At the a hydrogen-like model (on r²SCAN+rVV10's band mass) level, interstitial H in Ga5O6N (P63mc) (remark: a hydrogen-like estimate) shows an interstitial hydrogen's donor level below the conduction-band bottom, by HSE06 of 0.05 eV and a defect's deepest level by HSE06, from the nearer band edge of 0.05 eV.